Calculated properties

barium cadmium sulfide BaCdS2 in #62, Tl(Cd) center, sublattice concentration 1/8 / N12 (remark: doubtful) / M_tot per cell 0.330 μB / largest on-site spin moment 0.065 μB
Nb6CP2 in #12, (110) facet, 12.7-Å-thick slab / r²SCAN+SOC / computed electronic band gap 0.00 eV
uranium tungsten carbide UWC2 in #62, (100) facet, 11.2-Å-thick slab / PBEsol / DOS within ~0.2 eV of E_F 1.171 states/eV per atom
intermetallic Co3CuAl2 in #99, (110) facet, 3.9-Å-thick slab / HISS / computed electronic band gap 0.00 eV
intermetallic Hf3RhPd2Al3, (10-10) film, approximately 12 Å thick, indexed in the ordered unit cell, with Ag on the outermost Pd sites / HSE06 / WF 3.88 eV
intermetallic Sr2AgBi in #225, (110) facet, 14.0-Å-thick slab / PBEsol+D3(BJ) / WF 2.47 eV
Zr3GeO8 in #42, Br(O) center (4-fold site), sublattice concentration 1/16 / r2SCAN / M_tot per cell 0.999 μB / largest on-site spin moment 0.304 μB
intermetallic BaCu2In in #166, (11-20) facet, 4.5-Å-thick slab / r2SCAN / average nearest-neighbour interatomic distance 2.681 Å / extent of the slab's atomic coordinates along the surface normal 2.666 Å / shortest interatomic distance d_min 2.452 Å
Mg2Al2Se3Te2 in #164, sheet, 1L nanosheet / r²SCAN+D4 / ionisation energy 5.36 eV
Zr4PdAu in P4/mmm, (110) surface, 7.0 Å film / vdW-DF3-opt2 / computed electronic band gap 0.00 eV
Bi3SbS2Te4 in #6, Ge(Sb) center, sublattice concentration 1/4 / HSE06+D3(BJ) / computed largest E_g near the Fermi energy 0.646 eV / computed electronic gap between occupied and empty levels 0.000 eV
pyrite-type iron ditelluride in #205, (001) facet, 12.4-Å-thick slab / HISS (remark: doubtful: this k-mesh is coarse for a metal) / EA 4.29 eV
Pd2In3 in P-3m1, Y substituting for Pd, 1 in 18 / r²SCAN+D3(BJ)-ATM / substitution energy 1.97 eV
scandium palladium telluride Sc2Pd9Te in #123, Se(Te) center, sublattice concentration 1/4 / HSEsol / DOS within ~0.4 eV of E_F 0.328 states/eV per atom
intermetallic Nb4Ru5Zn in #123, (110) facet, 4.4-Å-thick slab / PBEsol / WF 4.57 eV
cesium rhenium oxide Cs3ReO4 in #44, Cr(Re) center, sublattice concentration 1/4 / DD-r²SCANH / computed largest E_g near the Fermi energy 3.566 eV / computed electronic gap between occupied and empty levels 3.566 eV / M_tot per cell 1 μB / largest on-site spin moment 0.887 μB